Calculated properties

With PBEsol on r²SCAN+rVV10 geometries, we obtain for an unsupported 6-cation-layer HfO₂ (1̄11) slab cleaved from the monoclinic P21/c phase (with 2 H2O taken up on each face, doped with 2 Al for Hf and 1 O vacancy per 44 Å² cell, dopants in the outermost cation layer) (remark: not checked against measurements; includes a lasting rearrangement of the host) a solution energy (taking up corundum and giving off monoclinic HfO2) of 0.422 eV per Al.